Calculated properties

With r2SCAN+rVV10, we obtain for a surface Ti atom (bonded to 5 O, and to O of the adsorbate; 1.5 Å below the adsorbate-free surface's top heavy atom) beside the adsorbed product of the step O-Ti(OiPr)3* + H2O → O-Ti(OH)(OiPr)2* + iPrOH (earlier: Ti(OiPr)4 binds at O-H and loses OiPr as iPrOH) on hydroxylated anatase TiO2(001), with 4.7 terminal OH per nm² (coverage 0.78 per nm²) (remark: the real surface's full reconstruction is left out; the product may have lower forms) a shortest bond length Ti-O of 1.79 Å, a longest bond length Ti-O of 2.13 Å and a bond length Ti-O (to the adsorbate) of 1.97 Å.